PBEsol ΔSCF on r2SCAN geometries gives a fluorine dopant on an oxygen site complexed with a calcium dopant on an aluminum site in alpha-Al2O3 (charge 0, atom: F with 3 Al at 1.83 to 2.17 Å, 1 Ca at 2.09 Å and 1 O at 2.34 Å, part of the defect) (remark: such values missed their lab check, which had only other elements) a F 1s core-level shift with respect to F_O in the +1 charge state of -0.33 eV.